Computed values

Task: estimate the r2SCAN result for cleavage through a sheet of interstitial H in the (111) plane of cubic Rh (elemental rhodium) (Fm3̄m) (H at the cleaved surface after relaxation, H areal density 4.0 nm⁻², i.e. 1 per 4 in-plane primitive cells, uncharged cell, interlayer spacing 2.19 Å at the cut).
Answer: QTAIM atomic charge q(H) -0.19 e, closest H-Rh contact 1.841 Å and H height above the topmost host atom 0.96 Å

Q: What does r2SCAN+rVV10 give for OH on an initially clean (110) surface of NiAl (1.08 intact molecules per nm²) (remark: a lower site may have been missed)?
A: The shortest O-Ni bond length between adsorbate and surface is 2.19 Å, the shortest O-Al bond length between adsorbate and surface is 1.94 Å and the largest O-H bond length change, adsorbed minus free molecule is -0.007 Å.